{"compound": "K2AuCuS2", "space_group": "C2/m", "method": "TASK", "remark": "doubtful", "mh* (harmonic average over directions) [mₑ]": 0.506}
{"compound": "Pb2Hg3Te5", "space_group": "I-4m2", "method": "LDA", "mh* (harmonic average over directions) [mₑ]": 0.425}
{"compound": "Rb2IBrF2", "space_group": "Cmcm", "method": "r²SCAN", "mh* (harmonic average over directions) [mₑ]": 1.653, "highest Γ-point phonon frequency of the simulation cell [cm-1]": 268.3, "excess enthalpy over a mechanical mixture of I4/mmm RbBrF and I4/mmm RbIF [meV per atom]": -15.83}
{"compound": "GaZrCN", "space_group": "R3m", "method": "HSE", "remark": "doubtful", "mh* (harmonic average over directions) [mₑ]": 0.313}
{"compound": "Hg2Zn6S5Se3", "space_group": "P3m1", "method": "r²SCAN", "mh* (harmonic average over directions) [mₑ]": 0.272}
{"compound": "Rb2AuCl", "space_group": "P4/mmm", "method": "r²SCAN", "mh* (harmonic average over directions) [mₑ]": 0.427}
{"compound": "NaGeNO", "space_group": "Pmmn", "method": "LDA", "remark": "doubtful", "mh* (harmonic average over directions) [mₑ]": 0.677}
{"compound": "FrLuS2", "space_group": "P6_3/mmc", "method": "r²SCAN+SOC", "mh* (harmonic average over directions) [mₑ]": 0.606}
{"compound": "Sr2CaSnTeSe3", "space_group": "Pm", "method": "r²SCAN", "mh* (harmonic average over directions) [mₑ]": 0.650, "highest Γ-point phonon frequency of the simulation cell [cm-1]": 206.5, "excess enthalpy over a mechanical mixture of P2/m Sr2CaSnTe4 and P2/m Sr2CaSnSe4 [meV per atom]": 20.63}
{"compound": "ZrSiC2", "space_group": "P3m1", "method": "r²SCAN", "remark": "doubtful", "mh* (harmonic average over directions) [mₑ]": 0.425}
{"compound": "Pb5S2Se2Te", "space_group": "R3m", "method": "r²SCAN+rVV10", "remark": "doubtful", "mh* (harmonic average over directions) [mₑ]": 0.135}
{"compound": "Mg2Ge3O8", "space_group": "C2/m", "method": "PBEsol+D3(BJ)", "mh* (harmonic average over directions) [mₑ]": 2.662}
{"compound": "SbTaO4", "space_group": "Pnc2", "method": "r²SCAN+D3(BJ)-ATM", "remark": "doubtful", "mh* (harmonic average over directions) [mₑ]": 7.136}
{"compound": "MgCu2SiS2Se2", "space_group": "C2", "method": "EV93", "mh* (harmonic average over directions) [mₑ]": 0.673}
{"compound": "Cs2Pb2O3", "space_group": "R-3m", "method": "r²SCAN+rVV10", "mh* (harmonic average over directions) [mₑ]": 0.313}
{"compound": "KSeAsS", "space_group": "Cc", "method": "AM05", "mh* (harmonic average over directions) [mₑ]": 1.499}
{"compound": "KAgZnSeS", "space_group": "P-1", "method": "optB88-vdW", "mh* (harmonic average over directions) [mₑ]": 0.653}
{"compound": "Na2CdSnSeS3", "space_group": "P1", "method": "r²SCAN", "mh* (harmonic average over directions) [mₑ]": 0.707, "highest Γ-point phonon frequency of the simulation cell [cm-1]": 344.9, "excess enthalpy over a mechanical mixture of I-4 Na2CdSnS4 and I-4 Na2CdSnSe4 [meV per atom]": 1.028}
{"compound": "Mg4HgSeTe4", "space_group": "Imm2", "method": "optPBE-vdW", "mh* (harmonic average over directions) [mₑ]": 0.373}
{"compound": "HfSe2I2", "space_group": "C2/m", "method": "r²SCAN+D3(BJ)-ATM", "mh* (harmonic average over directions) [mₑ]": 1.671}
{"compound": "SrPdO3", "space_group": "C2/m", "method": "r²SCAN+D3(BJ)-ATM", "mh* (harmonic average over directions) [mₑ]": 2.245}
{"compound": "Li2InGaSe4", "space_group": "I-4", "method": "SOGGA11", "mh* (harmonic average over directions) [mₑ]": 0.646}
{"compound": "BaCu2TiS3Se", "space_group": "P1", "method": "AK13", "mh* (harmonic average over directions) [mₑ]": 0.793}
{"compound": "CsTl2NbSe4", "space_group": "I-42m", "method": "GGA-PBEsol", "mh* (harmonic average over directions) [mₑ]": 0.534, "Voigt–Reuss–Hill shear modulus [GPa]": 5.97, "polycrystalline Young's modulus (Hill) [GPa]": 16.21, "C11 [GPa]": 52.85, "C12 [GPa]": 9.24}